Task: estimate the DFT-r2SCAN result for TaVC (tantalum vanadium carbide) (P2/m).
Answer: magnetization M 0.00 μB/atom

Q: What does DFT-r2SCAN give for La2Zr2N3 (C2/m)?
A: The magnetization M is 0.00 μB/atom.

Q: What does DFT-r2SCAN give for Cd2SiS4 (I-42m)?
A: The magnetization M is 0.00 μB/atom.

Q: What does DFT-r2SCAN give for Ir16Si15As (Cm)?
A: The magnetization M is 0.00 μB/atom.